DFT results

When Ga at an interstitial site in Gd$_3$Y$_{13}$O$_{24}$ (P1) is calculated with r2SCAN meta-GGA, the volume that one added Ga atom takes up is 18.1 Å³ and the change of the cell's net moment with one Ga atom added is -1 μB.